[DFT-PBE] CaNi2Pt (space group R-3m): volume = 16.1 Å³ per atom